Computed values

Q: What does HSE06 hybrid DFT give for interstitial H near the interfaces of the Hf0.5Zr0.5O2/SiO2 stack on Si(001) (1.5 Å into the amorphous Hf0.5Zr0.5O2 from interface 3, the second interface of SiO2 with Hf0.5Zr0.5O2, bonded to 1 O at charge +1, bonded to 1 Hf at charge -1) (remark: one site in one model; shallow levels aren't counted)?
A: The stable defect charge at E_F − E_V = 0, with E_V that of Si is 1 e and the q at E_F = E_CBM of Si is -1 e.

Q: What does r2SCAN meta-GGA give for a Si dangling bond (backed by three Si, a centre of the Pb family) near the interface of SiO2/Si(001) (model 2) (depth in Si = 1.1 Å, relative to interface 1) (remark: one site in one model; shallow levels aren't counted)?
A: The stable defect charge at E_F − E_V = 0, with E_V that of Si is 0.00 e and the q at E_F = E_CBM of Si is -1 e.

Task: estimate the HISS result for interstitial O near the interfaces of the HfO2/SiO2 stack on Si(001) (in a-SiO2 at a distance of 1.1 Å from interface 1, where the upper Si(001) surface meets SiO2, attached to 2 Si when q = 0 and 2 Si when q = -2) (remark: one site in one model; shallow levels aren't counted; the defect moves or rebonds away from this site; its depth differs with its charge).
Answer: stable defect charge at E_F − E_V = 0, with E_V that of Si 0.00 e and q at E_F = E_CBM of Si -2 e

Task: estimate the HISS result for a Si vacancy near the interface of HfO2 on Si(001) (1.7 Å into the Si from interface 1, the upper (001) face of Si against HfO2, at a site bonded to 4 Si) (remark: one site in one model; shallow levels aren't counted; includes a wider rearrangement of the stack; the carrier is trapped on other atoms nearby).
Answer: stable defect charge at E_F − E_V = 0, with E_V that of Si 2 e and q at E_F = E_CBM of Si -2 e

Task: estimate the TASK result for H interstitial near the Si3N4–Si(001) interface (1.0 Å into the Si from interface 1, bonded to 1 N at charge +1, bonded to 1 Si at charge -1) (remark: one site in one model; shallow levels aren't counted).
Answer: stable defect charge at E_F − E_V = 0, with E_V that of Si 1 e and q at E_F = E_CBM of Si -1 e

Q: What does r2SCAN meta-GGA give for near-interface N vacancy in Si4O5N2/Si(001) (2.1 Å from interface 1 in a-Si4O5N2, coordinated by 3 Si) (remark: one site in one model; shallow levels aren't counted; the defect moves or rebonds away from this site; includes a wider rearrangement of the stack)?
A: The stable defect charge at E_F − E_V = 0, with E_V that of Si is 1 e and the q at E_F = E_CBM of Si is -1 e.